We ran DD-PBE0 on HSE06 geometries on a gallium–phosphorus divacancy in zinc-blende gallium(III) phosphide (charge -3, spin 1/2, about Cs symmetry, nucleus: P with 4 Ga at 2.36 to 2.37 Å, 6.03 Å from the atom with the most spin, mean of 2 alike) (remark: the isotropic part lacks core polarization) and found that its isotropic ³¹P hyperfine coupling constant is 66.8 MHz and its ³¹P anisotropic hyperfine coupling constant b (A∥ = a + 2b) is 4.59 MHz.
When gaseous C2N2 (name: cyanogen) is calculated with ωB97M-V without VV10//ωB97X-D3(BJ), the permanent dipole moment is 0.00 D and the mean static electronic polarizability ⟨α⟩ is 4.89 Å³.
When niobium occupying one tungsten site in a single layer of 2H-WS2 in vacuum with both in-plane lattice constants expanded by 4% is calculated with r2SCAN+rVV10+SOC (remark: such values missed their lab check), the (0/-) thermodynamic transition level above the valence band edge is 0.47 eV, the (0/-) thermodynamic transition level below the conduction band edge is 0.51 eV and the ε(0/-1) vs. vacuum is -5.20 eV.
We ran optB88-vdW//rev-vdW-DF2 on CH2NCC(ads) → CH2(ads) + CCN(ads) on mixed-terminated (Ni/Si) NiSi(111) (remark: not checked against measurements) and found that its reaction energy relative to isolated adsorbed species, without coadsorbate interactions is -0.83 eV.
When Si(110), with one H on each top Si atom, after replacing 4.8 H per nm² by F (1.25 nm² cell) is calculated with r2SCAN+rVV10 (remark: this method missed its lab check on level shifts), the vacuum level offset between the modified and unmodified surfaces (modified minus unmodified), referenced to the bulk-like region of the slab is 0.84 eV.
We ran PBEsol (partly with r2SCAN force constants) + T-matrix on a Cl-on-P substitution in zinc-blende boron monophosphide (in the q = +2 charge state) (remark: not checked against measurements; from a small supercell, whose images affect the defect strongly) and found that its resonant frequency of phonon–defect scattering is 4.4 THz.
We ran scalar-relativistic CCSD(T) on a single gas-phase pair of neutral K and Ru atoms (lowest state found, impact parameter b = 0, vs. E_cm) (remark: not checked against measurements) and found that its classical turning point at 3000 eV is 0.3907 Å.
When acetylacetonate transfer from adsorbed Zn(acac) to the Rh(111) surface to leave a bare Zn adatom (acac: acetylacetonate) is calculated with rev-vdW-DF2 (remark: this method missed its lab check), the activation barrier relative to the adsorbed reactant is 0.36 eV.